According to r²SCAN, AuHg3K (Cmcm) has a V/N of 28.2 Å3/atom.
According to r²SCAN, Si2V (Cmcm) has a crystallographic density Dx of 4.63 g/cm3, an energy relative to competing phases of 185 meV atom⁻¹, a cohesive energy Ec of 4.95 eV/atom and a N(EF) of 0.22 per eV per atom. Measurements on Si2V (hexagonal, P6222) find a density of 4.5 g/cm³.
At the r²SCAN level, B2CdHfO6 (R-3) shows a V/N of 10.9 Å3/atom.
According to r2SCAN+D4, PtTaTe5 (Cmcm) has an interlayer slip barrier per unit area of 2.46 meV Å⁻² and an energy barrier for interlayer sliding at the more resistant gap if two exist of 2.46 meV Å⁻².
At the r2SCAN+rVV10 level, C4H10N2S (P21/c) shows a bulk elastic modulus of 9 GPa.
At the r²SCAN level, a (01-12) slab of 3R-AgInO2 shows a specific surface energy of 0.78 J/m2.
According to r²SCAN, tetradymite (Bi2Te2S) (R-3m) has a r2SCAN high-frequency relative permittivity of 17.08.
According to r²SCAN, a (1 1 0) slab of Nb3Sb2Te5 (Pm-3m) (remark: may be polar) has a specific surface energy of 0.82 J/m2.
At the r²SCAN level, a dilute solid solution of antimony in C6NbTa5 (C2/m) shows an enthalpy of dissolution per Sb atom of 4.87 eV, an antimony solution energy E_sol at saturation of 4.87 eV and a ΔV per Sb atom of 4.7 Å^3.
At the r²SCAN level, Zn4O(AsO4)2 (P21/c) shows a magnetic moment of 0.00 Bohr magnetons per atom.
According to r2SCAN+rVV10, Al2Ca3O6 (R-3m) has an electron density-of-states effective mass of 0.45 mₑ, a hole density-of-states effective mass of 3.50 mₑ, a minimum energy separation to the next conduction band for states near the CBM of 1.12 eV, a minimum directional electron effective mass of 0.44 mₑ, an electron effective mass in the heaviest direction of 0.49 mₑ and an energy separation between the CBM and the opposite-spin conduction band edge of 0.00 eV.
At the r2SCAN+rVV10 level, CaI3In (Cmcm) shows a crystallographic density Dx of 4.59 g/cm3, an energy relative to competing phases of 15 meV atom⁻¹ and a cohesive energy Ec of 3.15 eV/atom.
According to HSE, B2BaO6Sn (R-3) has a theoretical bandgap of 5.73 eV.
At the r2SCAN+D4 level, GeMo7S16 (Cm) shows a bulk elastic modulus of 52 GPa.
At the RPBE level, the (112) surface of Mn5SiB2 (I4/mcm) (slab: large) shows a Cl adsorption energy (RPBE) of -2.01 eV.
At the r²SCAN level, Cd2Ga2O5 (R3m) shows a crystallographic density Dx of 6.53 g/cm3, an energy relative to competing phases of 175 meV atom⁻¹ and a cohesive energy Ec of 3.97 eV/atom.